Calculated properties

non-crystalline In–Ga–Zn oxide with [In]:[Ga]:[Zn] = 5:1:6, O atom (bonded to 1 In and 2 Zn; 3.62 Å from the defect) at an O vacancy holding two H (charge +2; as one H on metal and a hydroxyl; the missing O was bonded to 1 In and 2 Zn; nearest metals Zn at 1.9 Å, Zn at 2.0 Å, In at 2.2 Å, Zn at 2.7 Å and Zn at 3.1 Å); HSE06 on r2SCAN geometries (remark: such values missed their lab check; a learned potential made the glass); ¹⁷O quadrupolar coupling constant C_Q: 4.38 MHz
W(CH3O)Cl5 + CH3OH → W(CH3O)2Cl4 + HCl (gas-phase protonolysis); transition-state theory with Eckart tunneling on ωB97M-V//ωB97X-D3(BJ) (ωB97X-V for some structures) (remark: this method missed its lab check on rates; part of the path wasn't followed, so the barrier may be higher); log10 of the reaction efficiency k/k_coll at 100 °C in the high-pressure limit: -14.2; log10 of the reaction efficiency k/k_coll at 200 °C in the high-pressure limit: -12.5; log10 of the reaction efficiency k/k_coll at 300 °C in the high-pressure limit: -11.3; log10 of the reaction efficiency k/k_coll at 400 °C in the high-pressure limit: -10.5